Crystal	System	Functional	Cation relaxation energy (E_relaxed − E_neutral geometry) [eV]	Negative-ion energy change on relaxing from the neutral's geometry [eV]
gaseous ScF3	name: scandium trifluoride	ωB97M-V//ωB97X-D3(BJ)	-1.18	-0.20